First-principles data

cubic PtAlPb (F-43m) was studied in TPSS, where its volume equals 21.4 Å³/atom.

monoclinic Rb<sub>2</sub>TiF<sub>4</sub>Cl<sub>2</sub> (C2/m) was studied in mBEEF, where its volume equals 21.9 Å³/atom.